Simulation summary

CaRh2In (P4/mmm) / r²SCAN / per-atom electron population of the occupied Rh(4d) states: 8.7 / centroid of the occupied Rh 4d PDOS (EF = 0): -1.78 eV / per-atom electron population of the occupied In(5s) states: 1.1 / centroid of the occupied In 5s PDOS (EF = 0): -6.07 eV / per-atom electron population of the occupied In(5p) states: 2.2 / centroid of the occupied In 5p PDOS (EF = 0): -2.76 eV
NbRb₂Cl₄F₂ (#12) / r2SCAN+rVV10 / per-atom electron population of the occupied Rb(4p) states: 6.0 / Rb 4p-band center vs. VBM (occupied states): -10.67 eV / per-atom electron population of the occupied Nb(4d) states: 2.9 / Nb 4d-band center vs. VBM (occupied states): -4.31 eV / per-atom electron population of the occupied Cl(3p) states: 5.5 / Cl 3p-band center vs. VBM (occupied states): -3.55 eV
EuCa₂AsCl₃ (#123) / r2SCAN+rVV10 / per-atom electron population of the occupied As(4p) states: 4.7 / centroid of the occupied As 4p PDOS (EF = 0): -2.67 eV / per-atom electron population of the occupied Cl(3p) states: 5.6 / centroid of the occupied Cl 3p PDOS (EF = 0): -6.01 eV
CeTh4O10 (R-3m) / r²SCAN / per-atom electron population of the occupied Th(5f) states: 0.6 / Th 5f-band center vs. VBM (occupied states): -1.23 eV / per-atom electron population of the occupied O(2p) states: 4.7 / O 2p-band center vs. VBM (occupied states): -1.58 eV
Ga₄PtRuSc₂ (#38) / r²SCAN / per-atom electron population of the occupied Ga(4s) states: 1.1 / centroid of the occupied Ga 4s PDOS (EF = 0): -6.93 eV / per-atom electron population of the occupied Ga(4p) states: 2.3 / centroid of the occupied Ga 4p PDOS (EF = 0): -3.32 eV
MnMgS₂ (#160) / r²SCAN / per-atom electron population of the occupied Mn(3d) states: 5.3 / Mn 3d-band center vs. VBM (occupied states): -2.26 eV / per-atom electron population of the occupied S(3p) states: 5.3 / S 3p-band center vs. VBM (occupied states): -2.59 eV
KCsCN₂ (#8) / r²SCAN / per-atom electron population of the occupied N(2p) states: 4.1 / N 2p-band center vs. VBM (occupied states): -2.45 eV
Ir₂MoGe₃ (#26) / r²SCAN / per-atom electron population of the occupied Ge(4p) states: 2.6 / centroid of the occupied Ge 4p PDOS (EF = 0): -3.86 eV
CuSr₂SbP (#36) / r2SCAN+rVV10 / per-atom electron population of the occupied Cu(3d) states: 9.7 / centroid of the occupied Cu 3d PDOS (EF = 0): -2.83 eV / per-atom electron population of the occupied Sb(5s) states: 1.8 / centroid of the occupied Sb 5s PDOS (EF = 0): -8.65 eV / per-atom electron population of the occupied Sb(5p) states: 4.5 / centroid of the occupied Sb 5p PDOS (EF = 0): -1.62 eV
U₃CeK₃Se₈ (#166) / r2SCAN+rVV10 / per-atom electron population of the occupied K(3p) states: 6.0 / centroid of the occupied K 3p PDOS (EF = 0): -14.79 eV / per-atom electron population of the occupied Ce(5d) states: 1.8 / per-atom electron population of the occupied Ce(4f) states: 1.2 / centroid of the occupied Ce 4f PDOS (EF = 0): -0.43 eV / per-atom electron population of the occupied U(6d) states: 2.1
Ag₂OF₂ (#12) / r²SCAN / per-atom electron population of the occupied Ag(4d) states: 9.8 / Ag 4d-band center vs. VBM (occupied states): -1.84 eV / per-atom electron population of the occupied O(2p) states: 3.9 / O 2p-band center vs. VBM (occupied states): -6.27 eV / per-atom electron population of the occupied F(2p) states: 5.7 / F 2p-band center vs. VBM (occupied states): -3.97 eV
Al₃Ir₂NiSc₃ (#189) / r²SCAN / per-atom electron population of the occupied Al(3p) states: 2.4 / centroid of the occupied Al 3p PDOS (EF = 0): -3.32 eV